Computed values

compound	symmetry	system	functional	remark	result
clean (110) facet of W	-	tetrakis(dimethylamido)hafnium adsorbed on a full inhibitor layer of pyridine (bound by pyridine → C5H4N* + ½ H2; 4.7 per nm²), less one molecule per cell,, at a gas pressure of 10 Pa, in a 1.48 nm² simulation cell	transition-state theory on r²SCAN+rVV10	not checked against measurements; with estimated vibrations	lg θ$_{eq}$ for molecular adsorption at 250 °C, with no reactions considered -5.0
InGaZnO$_4$ in a low-density amorphous state at 5.24 g/cm³	-	Zn atom (bonded to 4 O at 1.91 to 2.09 Å), sample 4, generated by quenching, no defect introduced	HSE06 on r²SCAN geometries	such values missed their lab check; a learned potential made the glass	⁶⁷Zn C_Q 17.9 MHz
α-quartz SiO2	P3221	interstitial Pt	HSE	-	minimum Pt–O interatomic distance in charge state +2 2.01 Å; minimum Pt–O interatomic distance in charge state +1 2.05 Å; minimum Pt–O interatomic distance in charge state 0 1.99 Å; minimum Pt–Si interatomic distance in charge state -2 2.27 Å
gaseous RuF2(CO)	-	name: carbonyldifluororuthenium	ωB97M-V//ωB97X-D3(BJ)	-	energy of the relaxed cation relative to the cation at the neutral geometry -0.64 eV; energy of the relaxed anion relative to the anion at the neutral geometry -0.19 eV
an interstitial H2 molecule in amorphous In-Ga-Zn oxide (In:Ga:Zn = 2:3:1)	-	-	r²SCAN	a learned potential made the glass; not checked against measurements	standard deviation across sites next to voids of the minimum single-hop activation energy for H$_2$ → M–H + OH (q = 0) 0.26 eV; σ of the lowest single-hop migration energy E$_m$ of H$_2$ over void-adjacent sites (q = 0) 0.46 eV
rocksalt magnesium monoxide	-	point defect B$_\text{Mg}$, 1×10²⁰ cm⁻³ neutral defects, each with 1 unpaired electron and boron relaxed off-center	PBEsol (partly with r²SCAN force constants) + T-matrix and Boltzmann transport	the same calculation in r2SCAN missed its lab check; leaves out scattering by the defect's spin or reorientation	mean defect-induced phonon scattering rate at 2 THz 0.72 ns⁻¹; mean defect-induced phonon scattering rate at 3 THz 3.7 ns⁻¹; mean defect-induced phonon scattering rate at 4 THz 13 ns⁻¹; mean defect-induced phonon scattering rate at 6 THz 140 ns⁻¹; mean defect-induced phonon scattering rate at 8 THz 140 ns⁻¹; mean defect-induced phonon scattering rate at 12 THz 200 ns⁻¹
NiAs-type platinum monobismuthide	P6$_3$/mmc	-	RPBE	not checked against measurements	ballistic conductance per unit area across the (0001) plane 0.669 ×10¹⁵ S/m²; ballistic conductance per unit area across the (10$\bar{1}$0) plane 0.783 ×10¹⁵ S/m²; ballistic conductance per unit area across the (11$\bar{2}$0) plane 0.799 ×10¹⁵ S/m²; ballistic conductance per unit area across the (10$\bar{1}$1) plane 0.742 ×10¹⁵ S/m²; ⟨G/A⟩ in the ballistic limit, averaged over all plane normals 0.738 ×10¹⁵ S/m²
loss of neutral OH from gas-phase Pt(OH)⁻ to give Pt⁻	-	-	ωB97M-V//ωB97X-D3(BJ)	not checked against measurements	energy of dissociation at 0 K 2.89 eV
[Zn(OH)$_3$(H$_2$O)]- in aqueous media	-	distorted tetrahedral, singlet	B3LYP-D4/C-PCM with no outer waters	-	d(O–H) of the most positively charged hydrogen 0.971 Å; vibrational zero-point energy 156.0 kJ/mol; Zn coordination number 4
breaking of the silicon-silicon bond in SiH$_2$(OH)-SiH$_3$ (a molecular model of silicon) by the OH⁻ ion in water	-	associative pathway, 3 additional explicit waters, etchant concentration 1 mol/L	ωB97M-V/C-PCM//B3LYP-D4	this method missed its lab check	relative Gibbs energy of the pre-reactive complex (25 °C, separated reactants as zero) -14.4 kJ/mol; activation free energy from the separated reactants to the first transition state (Si–O bond formation) at 25 °C 33.4 kJ/mol; ΔG for forming the first intermediate, an adduct, from the separate reactants at 25 °C 6.7 kJ/mol; Gibbs free energy of TS2 (Si–Si bond cleavage) relative to the separated reactants at 25 °C 7.9 kJ/mol; Gibbs energy of the 2nd intermediate with respect to the infinitely separated reactants at 25 °C (bond ruptured, new group attached to the centre) -23.7 kJ/mol; ΔG‡ for H transfer via TS3 measured from the separated reactants at 25 °C -19.5 kJ/mol
product complex of the gas-phase reaction Ru(EtCp)2 + Si(NH2)4 → Ru(NHSi(NH2)3)(EtCp) + EtCpH	-	singlet; second reactant: a molecular model of an amino group; surface modeled: silicon nitride; EtCpH: 1-ethylcyclopentadiene	r²SCAN-D4//ωB97X-D3(BJ)	not checked against measurements	H − H(separated reactants) at 298 K 139.3 kJ/mol
tetragonal barium metatitanate	-	point defect Co$_\text{Ti}$	DD-RSH-CAM	the perfect host is probably unstable at 0 K; this method missed its lab check on levels	emission FWHM at room temperature for electron capture in charge state -1 0.82 eV
β-Si3N4	P63/m	Ge on Si's site next to interstitial H, charge -1	r²SCAN	such values missed their lab check	initial-state shift in N 1s core-electron binding energy (ΔCEBE) from its perfect-crystal value, for a single atom 1.7 Å from the defect center -1.13 eV; initial-state N 1s core-level binding-energy shift relative to the perfect crystal, averaged over 2 atoms 1.8 Å from the defect center -1.17 eV; initial-state shift in N 1s core-electron binding energy (ΔCEBE) from its perfect-crystal value, for a single atom 2.2 Å from the defect center -0.91 eV; initial-state Si 2p core-level binding-energy shift relative to the perfect crystal, averaged over 2 atoms 2.8 Å from the defect center -0.68 eV; initial-state Si 2p core-level binding-energy shift relative to the perfect crystal, averaged over 4 atoms 3.0 Å from the defect center -0.73 eV; initial-state shift in Si 2p core-electron binding energy (ΔCEBE) from its perfect-crystal value, for a single atom 3.2 Å from the defect center -0.65 eV
interstitial F at the asymmetric 70° grain boundary (10 -6 -4 1)/(8 -6 -2 -9) in hcp Ru	-	site ranked 2 of 79 from the most stable by a learned potential, 0.99 solute atoms per nm²	r²SCAN	not checked against measurements	energy change on moving the solute from its most stable site in bulk Ru to this site (negative if bound) -2.89 eV
AlN(10-10), with one NH2 on each top Al and one H on each top N	-	adsorbed product of the step N-H* + SiMe3(NMe2) → N-SiMe3* + HNMe2, coverage 1.08 per nm²	r²SCAN on r²SCAN+rVV10 geometries	the product may have lower forms	ΔVL on adsorption with respect to the adsorbate-free substrate 0.17 eV
adsorbed cyclo-CH$_2$CH$_2$CHCHCH on the (111) surface of iridium	-	-	RPBE//rev-vdW-DF2	the same calculation in rev-vdW-DF2 missed its lab check	ΔE$_f$ [CH$_4$(g)/H$_2$(g) reference] 5.45 eV